## Si–Sn oxidation by HO2⁻(aq) in SiGeSn modeled as the SiH3-SnH3 cluster, 3 extra explicit H2O, [etchant] = 1 M, multistep oxidation pathway
ωB97M-V/C-PCM//B3LYP-D4 results
remark: this method missed its lab check; the change with temperature is unreliable
log10 of the Eyring rate per bond in s⁻¹ (80 °C, 1 mol/L of etchant): 7.1